First-principles data

[PBEsol] In2Al3P5 (space group R3m, no. 160), under biaxial strain of +1% in the (0001) plane: out-of-plane strain ε⊥ for the (0001) orientation = -0.566 %
[PBEsol] Ba3Mn2FeO9 (space group P3m1, no. 156), +1.5% biaxial strain parallel to (0001), zero out-of-plane strain: net spin moment = 0.27 μB/atom